Calculated properties

According to r2SCAN, V3Au2(110) [I4/mmm] (4.3 Å thin film) has a work function of 4.53 eV.